Calculated properties

We ran HSE12s on Zn substituting for Mg (site 1 of 2) in Mg3Sc9O2 [P-3m1] (1 in 6) and found that its mean density of states in a window of roughly ±0.4 eV centred on E$_F$ is 0.698 states/eV per atom. We ran DFT-PBEsol on BiMoTi$_4$(100) surface [#12] (14.3 Å film) and found that its specific surface energy is 2.22 J/m². When a substitutional Ti impurity at the Nb site (Ti$_{Nb}$) in NbTaK$_2$O$_6$ [#8] (1 in 4) is calculated with PET-OMat-S+D3(BJ) (machine-learned potential), the energy of substitution is 0.28 eV. When a substitutional Pb impurity at the As site (Pb$_{As}$) (next to 6 Hf) in Bi$_2$ZrHf$_3$As$_2$ [#156] (1 in 8) is calculated with DFT-PBEsol, the energy of substitution is 2.83 eV.